TiNi2 (Immm) by SevenNet-l3i5 (machine-learned potential) (remark: doubtful: it relaxed to a cell whose proportions differ from the given one's by over 8%) => lowest optical phonon at the zone centre (negative if imaginary) 193.6 cm⁻¹
hexagonal Pt2 Zn1 (P6₃/mmc) by PET-OMat-S (machine-learned potential) => lowest optical phonon at the zone centre (negative if imaginary) -26.31 cm⁻¹
Au2SiSe3 (Cc) by GGA-PBEsol => lowest optical phonon at the zone centre (negative if imaginary) 21.54 cm⁻¹
tetragonal Gd2 Mo1 O2 (I4/mmm) by PET-OMat-S (machine-learned potential) => lowest optical phonon at the zone centre (negative if imaginary) 71.64 cm⁻¹
rhombohedral Al4 Fe2 Mn1 (R3̄m) by PET-OMat-S (machine-learned potential) (remark: not the ground state) => lowest optical phonon at the zone centre (negative if imaginary) 99.34 cm⁻¹
monoclinic Au3 In2 Ni4 (C2/m) by SevenNet-l3i5 (machine-learned potential) => lowest optical phonon at the zone centre (negative if imaginary) 50.33 cm⁻¹
trigonal Cd3 S2 Se4 Zn3 (P3m1) by GGA-PBEsol => lowest optical phonon at the zone centre (negative if imaginary) 23.02 cm⁻¹
tetragonal Hf2 Mn1 Rh1 (P4/mmm) by GGA-PBEsol => lowest optical phonon at the zone centre (negative if imaginary) 83.29 cm⁻¹